formula, space group, system, expt., functional, remark, formation enthalpy [eV]
RuSi, Pm-3m, "neutral Ru vacancy, removed Ru referred to the pure element", -, r2SCAN+rVV10 on rescaled r2SCAN geometries, not checked against measurements, 2.07
cobalt monosilicide, "P213, cubic", "V_Si^×, with pure silicon as the reservoir for the removed atom", -, r2SCAN+rVV10 on rescaled r2SCAN geometries, not checked against measurements, 2.90
OsAl, Pm-3m, "neutral Os vacancy, removed Os referred to the pure element", -, r²SCAN, not checked against measurements, 1.54
tantalum carbide, "Fm-3m, cubic", "V_Ta^×, with pure tantalum as the reservoir for the removed atom", -, r2SCAN+rVV10 on rescaled r2SCAN geometries, not checked against measurements, 3.57
scandium trialuminide, "Pm-3m, cubic", "V_Sc^×, with pure scandium as the reservoir for the removed atom", -, PBEsol on rescaled r2SCAN geometries, not checked against measurements, 2.49
ditungsten carbide, "P-31m, trigonal", "V_W^×, with pure tungsten as the reservoir for the removed atom", -, RPBE on rescaled r2SCAN geometries, not checked against measurements, 1.39
tantalum hemicarbide, "P-3m1, trigonal", "V_C^×, with pure carbon as the reservoir for the removed atom", -, RPBE on rescaled r2SCAN geometries, not checked against measurements, 3.27
dinickel silicide, "Pnma, orthorhombic", "V_Si^×, with pure silicon as the reservoir for the removed atom", -, r²SCAN, not checked against measurements, 2.07
zirconium, "P63/mmc, hexagonal", V_Zr^×, "Zr (β (bcc), Im-3m): vacancy formation energy = 1.75 eV", PBEsol on rescaled r2SCAN geometries, not checked against measurements, 2.18
vanadium aluminum carbide, "P63/mmc, hexagonal", "Vac_V^×, with pure vanadium as the reservoir for the removed atom", -, RPBE on rescaled r2SCAN geometries, not checked against measurements, 3.54
WN, Pm-3m, "neutral N vacancy, removed N referred to the pure element", -, r²SCAN, not checked against measurements, 3.07
titanium diboride, "P6/mmm, hexagonal", "V_B^×, with pure boron as the reservoir for the removed atom", -, RPBE on rescaled r2SCAN geometries, not checked against measurements, 3.10
cobalt aluminide, "Pm-3m, cubic", "V_Al^×, with pure aluminum as the reservoir for the removed atom", -, r²SCAN, "not checked against measurements; run without spin, though r2SCAN would give the crystal moments", 3.24
dititanium nitride, "P42/mnm, tetragonal", "V_Ti^×, with pure titanium as the reservoir for the removed atom", -, RPBE on rescaled r2SCAN geometries, not checked against measurements, 3.44
niobium trialuminide, "I4/mmm, tetragonal", "V_Nb^×, with pure niobium as the reservoir for the removed atom", -, r2SCAN+rVV10 on rescaled r2SCAN geometries, not checked against measurements, 2.84
dimolybdenum carbide, "Pbcn, orthorhombic", "V_Mo^×, with pure molybdenum as the reservoir for the removed atom", -, RPBE on rescaled r2SCAN geometries, not checked against measurements, 2.43